According to r2SCAN, Rh₆PtGa in C2/m has a permittivity at 633 nm (ε1) of -29 and a permittivity at 633 nm (ε2) of 32.

At the r2SCAN+rVV10 level, Sn₃SbTe₄ in I4/mmm shows a volume of 31.4 Å³ per atom.

According to r2SCAN+rVV10 shifted to the HSE06 gap, RbYZnS₃ in Cmcm has an onset of direct absorption at 1 per μm of 3.79 eV, a computed onset above band gap of 0.15 eV, an onset of direct absorption at 10 per μm of 4.36 eV, a direct absorption at 589 nm of 0.00 per μm and an efficiency of an ideal solar cell 0.5 μm thick by direct absorption of 0.3 %.

At the r2SCAN+rVV10 level, YAgPo₂ in P4̄2₁m shows an electrons per atom (filled shells, Y 4d) of 1.9, a band centre from the valence band top (filled shells, Y 4d) of -2.75 eV, an electrons per atom (filled shells, Ag 4d) of 9.9, a band centre from the valence band top (filled shells, Ag 4d) of -4.24 eV, an electrons per atom (filled shells, Po 6p) of 4.6 and a band centre from the valence band top (filled shells, Po 6p) of -2.56 eV.

At the r2SCAN+rVV10 shifted to the HSE06 gap level, K₃BiP₂S₈ in P2₁2₁2₁ shows an onset of direct absorption at 1 per μm of 3.29 eV, a computed onset above band gap of 0.43 eV, an onset of direct absorption at 10 per μm of 3.72 eV, a direct absorption at 589 nm of 0.00 per μm and an efficiency of an ideal solar cell 0.5 μm thick by direct absorption of 2.8 %.

According to r2SCAN + spin-orbit coupling, Ti₄Fe₃Co in Pmmm has an orbital moments (spins along c, Co) of 0.038 μB and an orbital moments (spins along b, Co) of 0.038 μB.

According to r2SCAN, Sr₂PdPt in Fm3̄m has an absorption of a small sphere in water (400 to 700 nm) of 26 μm²/μm³ and an absorption of a small sphere in water (700 to 1350 nm) of 4.5 μm²/μm³.

At the r2SCAN level, Ca2AsH in P4/nmm shows an electron effective mass of 0.60 electron masses.

At the r2SCAN level, RbAg₅F₈ in C2/m shows a spin polarisation of current of -100 %.

At the r2SCAN level, Ca₃Rh₄In₄ in I4̄3m shows an interband ε2 (3 eV) of 8.2 and an interband ε2 (5 eV) of 4.6.

According to r2SCAN, Ca3Ge2Si2 in C2/m has a mean interband ε2 from 800 to 2500 nm of 18.

According to r2SCAN, Co2Pt7 in Fmmm has a states at the Fermi level per eV per atom of its element (Co 3d) of 1.10 and a states at the Fermi level per eV per atom of its element (Pt 5d) of 0.61.

At the r2SCAN level, LaYGa3 in Cmcm shows a resistivity times mean free path along worst axis of 63.8 ×10⁻¹⁶ Ω m².

According to r2SCAN+rVV10, C₆H₈N₂O₂ in P2₁/c has a distance to the next valence band of 0.00 eV.

At the r2SCAN level, La₂IrGa₈ in P4/mmm shows a formation energy of -0.54 eV per atom.

At the r2SCAN+rVV10 level, CeUH2Cl4 in P-6m2 shows an energy above hull of 37 meV/atom, a cohesive energy of 4.42 eV/atom, a density of 5.00 g/cm³ and a formation energy with spin-orbit coupling of -1.870 eV/atom.